Simulation summary

Calculations on a (001) slab of Rb3VOSe3 (space group Pnma) (slab: large) with the study of adsorption in HSE06+D4 (starting from r2SCAN+rVV10's structures) yield a HSE06+D4 adsorption energy of hydrogen of -0.12 eV.

Calculations on the (10-11) surface of Pr3Sm2Ge3 (space group P63/mcm) with PBEsol yield a γ_surf of 1.1 J m-2.

With HSE06, we obtain for CaZr(AsO4)2 (space group I-4m2) a theoretical lowest direct bandgap of 5.83 eV, a ρ_calc of 4.58 g/cm3 and a decomposition energy (negative if stable) of 23 meV/atom.

With r2SCAN+rVV10, we obtain for In12GeSi12Se35 (space group Cm) a formation energy per atom of -0.6 eV atom⁻¹.